First-principles data

| Compound | Case | Method | Remark | Bond dissociation energy at 0 K [eV] |
|---|---|---|---|---|
| gas-phase dissociation ZnEt2(py) → ZnEt2 + pyridine | py: pyridine | ωB97M-V//ωB97X-D3(BJ) | not checked against measurements | 0.42 |
| the gas-phase dissociation PdH(acac) → PdH + acac | acac: acetylacetonato | PBE0-D3(BJ)//ωB97X-D3(BJ) | not checked against measurements | 2.47 |